Calculated properties

crystal & case & theory & minimum Mo–Mo bond length [Å] & largest bond length d(Mo–Mo) [Å] & distance from surface Mo to the bonded N atom of the adsorbate [Å] \\
\hline
bare Mo(110) & surface Mo atom (bonded to 10 Mo, and to N of the adsorbate; 0.1 Å above the adsorbate-free surface's top heavy atom) beside intact adsorbed aniline, coverage 0.89 per nm² & r2SCAN+rVV10 & 2.72 & 3.17 & 2.30 \\